Simulation summary

silicon (100) (clean p(2×2) buckled-dimer starting surface, added chlorine coverage 10.2 nm⁻²), one impact of a neutral 25 eV Kr atom, normal incidence, impact parameter 1.55 Å to Cl (0.7 Å below the top) and 1.81 Å to another Cl (1.9 Å below the top), slab at 0 K, at the instant of peak force on the projectile; RPBE on r2SCAN geometries (remark: not checked against measurements; one trajectory, not a mean); potential energy (relative to the slab at rest and the projectile far away) 5.06 eV